DFT results

Q: What does r2SCAN+rVV10 give for MoSn11Pb4Te16 in I4/mmm?
A: The formation energy is -0.27 eV atom⁻¹.